First-principles data

The etch reaction MgCl2(s) + 2 PEt3(g) → MgCl2(PEt3)2(g) of bulk MgCl2 (R-3m) was studied in r2SCAN+rVV10, where its overall reaction energy per atom removed equals 0.32 eV.